Calculated properties

Task: estimate the r2SCAN result for an In atom (bonded to 4 O; 3.15 Å from the defect) at an O vacancy holding one H (charge -1; as H on metal; the missing O was bonded to 2 In, 1 Ga and 1 Zn; nearest metals In at 1.9 Å, Ga at 1.9 Å, Zn at 2.0 Å, In at 2.7 Å and Ga at 3.6 Å) in InGaZnO4 quenched into the amorphous state at 270 K ps⁻¹ (remark: such values missed their lab check, which had only other elements; a learned potential made the glass; it may ionize in a larger cell; metals trap two of the electrons, and in HSE06 such forms are almost never as stable as charge +1).
Answer: indium-115 quadrupolar coupling C_Q 121 MHz and asymmetry parameter η of the electric field gradient tensor 0.88